First-principles data

rhombohedral Ca3Ni7Ge2 (R-3m) / MACE-MPA-0 (machine-learned potential) / bulk modulus: 84 GPa
monoclinic ordered Mg0.5Zn0.5SiSbAs (C2) / PBEsol / bulk modulus: 58 GPa
MoWIn2O8 (P-1) / SevenNet-0 (machine-learned potential) / bulk modulus: 161 GPa
trigonal YInSn (P3m1) / MACE-MPA-0 (machine-learned potential) / bulk modulus: 56 GPa
VCr4Ir5 (P4/mmm) / MACE-MPA-0 (machine-learned potential) / bulk modulus: 261 GPa
tetragonal HfZrCSi (P4/mmm) / PBEsol / bulk modulus: 161 GPa
monoclinic Ba2Y2LiCuSe6 (Pm) / r2SCAN / bulk modulus: 46 GPa
monoclinic WTiO4 (P2_1) / PBEsol / bulk modulus: 252 GPa